Ga2O3 [R-3c], corundum-type structure, in tension along [2-1-10], other stresses relaxed | GGA-PBEsol | true stress at 1% tensile strain 2.78 GPa | true stress at 2.5% tensile strain 6.90 GPa | true stress at 5% tensile strain 13.3 GPa | true stress at 7.5% tensile strain 18.8 GPa | true stress at 10% tensile strain 22.9 GPa
(101)-oriented alpha-cristobalite SiO2 with 4.9 Q3 Si-OH surface sites per nm², band of the bend of OH bonded to Si (mixed with the Si-O stretch of OH bonded to Si; the lower in wavenumber of 2 such; 2 modes per cell) at the reacting site after the step Hf-O-H* + AlMe3 → Hf-O-AlMe2* + CH4 (earlier: HfCl4 binds at O-H and loses Cl as HCl, then H2O replaces the grafted group's Cl with OH, releasing HCl (three times)), 1.6 nm² cell | GGA-PBEsol (remark: such values missed their lab check in r2SCAN+rVV10; the product may have lower forms) | intensity-weighted mean harmonic frequency 880 1/cm